Calculated properties

| crystal | space group | theory | mean first-shell distance at the Si site [Å] |
|---|---|---|---|
| monoclinic La3Ru2Si3 | C2/m | r²SCAN | 3.111 |
| monoclinic CGe3Si2 | Cm | r²SCAN | 2.010 |
| TiMo3Si8 | Pm | r²SCAN | 2.595 |